At the DD-RSH-CAM level, Zn2GeSiN4 in I-4 (-1% biaxial strain in the (001) plane) shows a computed band gap of 4.66 eV. According to DFT (r2SCAN), orthorhombic Sc3ZrTi2Co6 in Cmmm (remark: doubtful: two programs disagree under PBEsol) has a magnetic moment per atom of 0.29 μB/atom. According to DFT-LDA, TeO2F2 in P4/mmm has a V/N of 17.5 Å3/atom. At the SCAN+rVV10 level, rhombohedral ZrNbAlGa3 in R3m shows a formation energy of -0.48 eV/atom. At the PET-OMat-S (machine-learned potential) level, Hg4TeSe3 in P-43m shows a formation energy of -0.18 eV/atom. According to DFT-LDA, trigonal GaAl2N2P in P3m1 (remark: doubtful: it includes the strain energy of another functional's geometry) has a formation energy of -0.75 eV/atom. According to r2SCAN+rVV10, hexagonal ScAuO2 in P6_3/mmc has a V/N of 13.6 Å3/atom. According to HISS, L21 MnRh2Al has an electronic density of states near the Fermi level (within about 0.2 eV) of 0.204 states/eV per atom, a spin polarization ratio near the Fermi energy of -20.12 % and a largest local magnetic moment (spin contribution) of 4.280 Bohr magnetons. At the rev-vdW-DF2 level, trigonal Sc2HfIr2 in P-3m1 (remark: doubtful: it includes the strain energy of another functional's geometry) shows a formation energy of -0.88 eV/atom. According to DFT-LDA, Bi2STeSe in P2/m has a formation energy of -0.33 eV/atom. According to PET-OMat-S (machine-learned potential), tetragonal Zr4TiCu in P4/mmm (remark: without LO-TO splitting) has an ω_max(Γ) of 208 cm-1. At the hybrid DFT (HSE06) level, cubic MgMnCr4Se8 in F-43m shows a computed band gap of 1.30 eV. According to DFT (r2SCAN), tetragonal Mo2IrSi3 in P4/mmm (remark: without LO-TO splitting) has an ω_max(Γ) of 369 cm-1. At the DFT (PBEsol) level, rhombohedral AgTlSe2 in R-3m shows a lowest zone-centre optic mode frequency (negative when imaginary) of 62.09 cm-1. At the hybrid DFT (HSE06) level, monoclinic Al3N2As in Cm shows a computed band gap of 0.00 eV. At the HLE16 level, SrHSI in P63mc shows an average electron effective mass of 1.05 m_e. At the hybrid DFT (HSE06) level, cubic Mg7ZnSn4 in P-43m shows a lowest zone-centre optic mode frequency (negative when imaginary) of 46.01 cm-1. According to DFT (r2SCAN), monoclinic LaSeO3H in P2_1/m (fixed LaSeO3F cell) (remark: without LO-TO splitting) has an ω_max(Γ) of 1086 cm-1. According to rSCAN, Ca2SSe in R-3m (-1.5% biaxial strain in the (0001) plane) has a strain energy per atom of 4.136 meV per atom and an average in-plane stress (tensile positive) of -1.747 GPa. At the DFT (r2SCAN) level, monoclinic Cu2Al2S3Te in C2 (+2.25% biaxial strain parallel to (100), zero out-of-plane strain) (remark: without LO-TO splitting) shows an ω_max(Γ) of 399 cm-1. At the DFT (PBEsol) level, rhombohedral La2PAs in R-3m shows a cell parameter a of 4.272 Å, a unit-cell parameter c of 20.94 Å, a D_calc of 5.775 g cm⁻³ and a nearest-neighbor distance averaged over all atoms of 3.010 Å. At the DFT-LDA level, rhombohedral Sb3Se2 in R-3m (-3.6% biaxial strain parallel to (0001), zero out-of-plane strain) shows a computed band gap of 0.00 eV. According to optB88-vdW, hexagonal-diamond Ge in P63/mmc has a lowest zone-centre optic mode frequency (negative when imaginary) of 50.24 cm-1. According to PET-OMat-S+D3(BJ) (machine-learned potential), monoclinic InSiTe2S in C2 (at p = 2 GPa) has a V/N of 25.9 Å3/atom.